First-principles data

Within DFT-PBEsol, Mg1 O6 Sb2 (#113) is found to have an elastic stiffness coefficient c44 of 75.43 GPa, a Voigt-Reuss-Hill Poisson ratio ν_VRH of 0.288, a speed of sound (longitudinal, polycrystalline) of 6.788 km s⁻¹, a polycrystalline shear wave velocity of 3.706 km s⁻¹ and a Debye temperature from elastic wave velocities of 542.6 K. Within DFT-PBEsol, Pb2BiI (R-3m) is found to have an elastic stiffness coefficient c44 of 27.32 GPa, a Voigt-Reuss-Hill Poisson ratio ν_VRH of 0.281, a speed of sound (longitudinal, polycrystalline) of 2.586 km s⁻¹, a polycrystalline shear wave velocity of 1.427 km s⁻¹ and a Debye temperature from elastic wave velocities of 143.6 K. Within DFT-PBEsol, Ag1 Al1 Sc1 Zn1 (#216) (on the lattice of ScCuZnAl) is found to have an elastic stiffness coefficient c44 of 91.75 GPa, a Voigt-Reuss-Hill Poisson ratio ν_VRH of 0.344, a speed of sound (longitudinal, polycrystalline) of 5.782 km s⁻¹, a polycrystalline shear wave velocity of 2.817 km s⁻¹ and a Debye temperature from elastic wave velocities of 382.0 K. Y2Zn2Cd (P4/mbm) (on the lattice of Y2Zn2In) was studied in DFT-PBEsol, where its elastic stiffness coefficient c44 equals 47.97 GPa, its Voigt-Reuss-Hill Poisson ratio ν_VRH equals 0.281, its speed of sound (longitudinal, polycrystalline) equals 4.202 km s⁻¹, its polycrystalline shear wave velocity equals 2.318 km s⁻¹ and its Debye temperature from elastic wave velocities equals 274.8 K. Within SevenNet-l3i5 (machine-learned potential), Co7 Mn1 (#187) is found to have an elastic stiffness coefficient c44 of 63.70 GPa, a Voigt-Reuss-Hill Poisson ratio ν_VRH of 0.203, a speed of sound (longitudinal, polycrystalline) of 4.824 km s⁻¹, a polycrystalline shear wave velocity of 2.946 km s⁻¹ and a Debye temperature from elastic wave velocities of 443.7 K. Mn2 Pt3 (#139) was studied in MACE-MPA-0 (machine-learned potential) (remark: not the ground state), where its elastic stiffness coefficient c44 equals 91.93 GPa, its Voigt-Reuss-Hill Poisson ratio ν_VRH equals 0.333, its speed of sound (longitudinal, polycrystalline) equals 4.231 km s⁻¹, its polycrystalline shear wave velocity equals 2.116 km s⁻¹ and its Debye temperature from elastic wave velocities equals 285.6 K. Within MACE-MPA-0 (machine-learned potential), Ru3 Zn1 Zr8 (#123) is found to have an elastic stiffness coefficient c44 of 52.76 GPa, a Voigt-Reuss-Hill Poisson ratio ν_VRH of 0.347, a speed of sound (longitudinal, polycrystalline) of 5.155 km s⁻¹, a polycrystalline shear wave velocity of 2.498 km s⁻¹ and a Debye temperature from elastic wave velocities of 310.3 K. Cd1 Pb3 S2 Se2 (#166) was studied in MACE-MPA-0 (machine-learned potential), where its elastic stiffness coefficient c44 equals 24.24 GPa, its Voigt-Reuss-Hill Poisson ratio ν_VRH equals 0.369, its speed of sound (longitudinal, polycrystalline) equals 3.077 km s⁻¹, its polycrystalline shear wave velocity equals 1.403 km s⁻¹ and its Debye temperature from elastic wave velocities equals 157.3 K. Within MACE-MPA-0 (machine-learned potential), C1 Hf1 N4 Zr4 (#160) is found to have an elastic stiffness coefficient c44 of 165.9 GPa, a Voigt-Reuss-Hill Poisson ratio ν_VRH of 0.260, a speed of sound (longitudinal, polycrystalline) of 7.441 km s⁻¹, a polycrystalline shear wave velocity of 4.237 km s⁻¹ and a Debye temperature from elastic wave velocities of 607.8 K. Within MACE-MPA-0 (machine-learned potential), Ba3 Na1 O9 Ta2 (#164) is found to have an elastic stiffness coefficient c44 of 32.78 GPa, a Voigt-Reuss-Hill Poisson ratio ν_VRH of 0.308, a speed of sound (longitudinal, polycrystalline) of 4.763 km s⁻¹, a polycrystalline shear wave velocity of 2.507 km s⁻¹ and a Debye temperature from elastic wave velocities of 337.7 K. O2 Sc4 Se1 (#166) was studied in SevenNet-0 (machine-learned potential) (remark: doubtful: it relaxed to a cell whose proportions differ from the given one's by over 8%), where its elastic stiffness coefficient c44 equals 40.37 GPa, its Voigt-Reuss-Hill Poisson ratio ν_VRH equals 0.397, its speed of sound (longitudinal, polycrystalline) equals 7.187 km s⁻¹, its polycrystalline shear wave velocity equals 2.966 km s⁻¹ and its Debye temperature from elastic wave velocities equals 405.0 K. Within PET-MAD-S 1.6 (machine-learned potential), ZnAl2SiN4 (I-42m) is found to have an elastic stiffness coefficient c44 of 187.7 GPa, a Voigt-Reuss-Hill Poisson ratio ν_VRH of 0.232, a speed of sound (longitudinal, polycrystalline) of 9.494 km s⁻¹, a polycrystalline shear wave velocity of 5.610 km s⁻¹ and a Debye temperature from elastic wave velocities of 849.6 K.